1. a Si dangling bond (backed by three N) with As in place of the Si near the interface of SiO2 on Si3N4, 6.8 Å into the amorphous Si3N4 from interface 1: hybrid DFT (HSE06) (remark: one site in one model; a metastable level; this method missed its lab check) (0/-1) charge transition level above the a-Si3N4 VBM 3.17 eV, (-1/-2) charge transition level above the a-Si3N4 VBM 3.12 eV